First-principles data

Mo₃Nb₂W₂(100) surface (#12), film thickness 9.9 Å by HSE03+SOC → near-Fermi-level density of states (DOS, window half-width ≈ 0.2 eV) 0.649 states/eV per atom
PtSc₆Se₂(10-10) surface (#189), film thickness 12.9 Å by DFT-PBEsol → near-Fermi-level density of states (DOS, window half-width ≈ 0.2 eV) 1.119 states/eV per atom
CaCuGa₂Pd(100) surface (#119), film thickness 4.2 Å by DFT (LDA) → near-Fermi-level density of states (DOS, window half-width ≈ 0.2 eV) 0.492 states/eV per atom
CuNiTa (#187) by DFT (LDA) → near-Fermi-level density of states (DOS, window half-width ≈ 0.2 eV) 0.691 states/eV per atom, mean carrier speed at the Fermi energy 4.492 10⁵ m/s
VNi2Ga (P4/mmm), (110) surface, 7.4 Å film by GAM → near-Fermi-level density of states (DOS, window half-width ≈ 0.2 eV) 0.932 states/eV per atom
AgMgY₂, (110) thin film, thickness ≈ 10 Å, Au substituted for the outermost Ag by MS-B86bl → near-Fermi-level density of states (DOS, window half-width ≈ 0.2 eV) 0.961 states/eV per atom
Au₃Sb₂Sn₂(110) surface (#12), film thickness 4.0 Å by BLYP (remark: doubtful) → near-Fermi-level density of states (DOS, window half-width ≈ 0.2 eV) 0.506 states/eV per atom
Mn4Al3, (001) film, about 10 Å thick ({100} on the underlying cubic axes), with Cd for the outermost Al by DFT-PBEsol → near-Fermi-level density of states (DOS, window half-width ≈ 0.2 eV) 0.723 states/eV per atom, spin polarisation of the electronic states near the Fermi level 20.43 %, largest local magnetic moment (spin contribution) 0.710 μ_B